Simulation summary

[PBE] TiCu in P4/mmm, (110) surface, 3.7 Å film: vacuum work function = 3.77 eV
[PBE+D3] GeSiP2 in Cm, sheet, 2 layers (remark: doubtful): IP = 4.76 eV
[r²SCAN] ReSTe in F-43m: calculated band-gap energy = 0.24 eV
[rSCAN] zinc blende magnesium selenide in F-43m, #216, (1 1 0) slab, film 6.3 angstroms in thickness: IP = 6.18 eV
[PBE+rVV10L] theta-aluminum oxide (remark: doubtful: it includes the strain energy of another functional's geometry): formation energy per atom = -3.07 eV/atom; vs experiment: Al2O3 (phase not stated): formation enthalpy = -1675 kJ/mol, or -3.472 eV/atom
[PBE] cubic Co₄Al₃Fe in Im-3m, #229: average DOS within approximately ±0.4 eV of the Fermi level = 0.483 states/eV per atom, degree of spin polarisation around EF = 26.56 %, largest local spin magnetic moment μ_spin = 2.671 Bohr magnetons
[PBEsol] 6H-silicon carbide in P6₃mc, #186, neutral Vac_C (site 2 of 3), C-rich limit, 48-atom supercell: formation energy = 3.98 eV
[r²SCAN] orthorhombic LuRuB₄ in Pbam, #55, C_B (site 1 of 4), 6.25% C doping: a = 5.866 Å, lattice parameter b = 11.31 Å, lattice constant c = 3.515 Å, mean dopant-site bond length (CN = 3) = 1.740 Å, volume change per atom = -0.760 %
[PET-MAD-S 1.6 (machine-learned potential)] orthorhombic YScInN₃ in Imm2, #44, (0 1 0) slab, film 4.7 angstroms in thickness: surface energy = 1.05 J/m^2
[PBEsol] copper: average DOS within approximately ±0.4 eV of the Fermi level = 0.284 states/eV per atom
[PBE] hexagonal GaNbC₂ in P6₃mc, #186, neutral Nbᵢ, 32-site supercell, all Δμ = 0 relative to the elemental phases: formation energy = 1.03 eV
[LDA] rhombohedral NiFe in R-3m, #166, neutral Ni_Fe, 32 atoms per supercell: average DOS within approximately ±0.4 eV of the Fermi level = 1.268 states/eV per atom, degree of spin polarisation around EF = -27.01 %, total magnetic moment per cell = 45.81 Bohr magnetons, largest local spin magnetic moment μ_spin = 2.281 Bohr magnetons
[LDA] monoclinic Sn₂Pt₂S₇Se in Cm, #8, nanosheet, number of layers: 2: calculated band-gap energy = 1.22 eV
[PBE] monoclinic TaTiAl₈ in P2/m, #10: atomic volume = 16.8 Å^3/atom
[WC] half-Heusler TaFeSb in F-43m, #216 (remark: doubtful: it includes the strain energy of another functional's geometry): formation energy per atom = -0.36 eV/atom
[PBEsol] orthorhombic MnFeNi₂ in Pmmm, #47, (1 1 0) slab, film 8.1 angstroms in thickness (remark: not the ground state): surface energy = 2.47 J/m^2